{"formula": "amorphous InGaZnO₄ generated with a cooling rate of 3 K/ps", "case": "Zn atom (bonded to 4 O; 2.79 Å from the defect) at interstitial H (charge +1; as a hydroxyl; nearest metals Zn at 2.4 Å, Zn at 2.5 Å, In at 2.7 Å, Ga at 2.7 Å and Zn at 2.8 Å)", "xc": "LAK on r2SCAN geometries", "remark": "such values missed their lab check; a learned potential made the glass; includes a lasting rearrangement of the glass", "⁶⁷Zn quadrupolar coupling constant C_Q [MHz]": -15.0}